Calculated properties

[WC] BaGeS2O8 in #166 (remark: doubtful: it includes the strain energy of another functional's geometry): ΔHf = -1.77 eV atom⁻¹
[TASK] SrCoF6 in #166: magnetic moment = 0.62 μB/atom
[PET-OMAD-S (machine-learned potential)] In6N4PAs in #156, +1% biaxial strain in the (0001) plane: average volume per atom = 19.0 Å3/atom
[MACE-MPA-0 (machine-learned potential)] CsGeBiI6 in P-31c: arithmetic mean of the Voigt and Reuss shear moduli = 3.08 GPa, E_VRH = 8.28 GPa, highest zone-center phonon frequency of the computed cell = 169.4 cm⁻¹, energy relative to the ordered P312 structure = -0.024 meV/atom, isotropic Poisson ratio (VRH) = 0.344, longitudinal acoustic velocity (polycrystalline average) = 1.783 km/s
[HSE] Sr2NaO2I in R-3m: calculated direct band gap = 2.381 eV
[LDA] TiIrCoCu in #216: electronic density of states near the Fermi level (within about 0.2 eV) = 1.321 states/eV per atom, ⟨vF⟩ = 2.034 10⁵ m/s, degree of spin polarisation around EF = -13.77 %, maximum atom-resolved spin moment = 0.187 μB
[MACE-MPA-0 (machine-learned potential)] Co6CuNi5 in #71 (remark: without LO-TO splitting): highest Γ-point phonon frequency = 247 cm⁻¹
[revPBE0] ZnMn2TiO6 in #146, +0.75% biaxial strain in the (0001) plane: calculated energy gap = 3.40 eV
[PBEsol+DMFT] MoMnAs in #129: long-time d-shell moment in the paramagnet (maximum over sites) = 0.259 μB, maximum instantaneous local moment of a d shell = 1.978 μB, quasiparticle mass renormalisation = 1.286
[HISS] SrRuTeO6 in #149, -2.25% biaxial strain in the (0001) plane, other dimensions held: maximum atom-resolved spin moment = 1.375 μB
[r²SCAN] HfTaV2O6 in R3, on the lattice of TiTaV2O6: magnetic moment = 0.50 μB/atom
[GGA-PBEsol] YScCTe in P63mc: lowest optical phonon frequency at Γ (imaginary shown as negative) = 75.96 cm⁻¹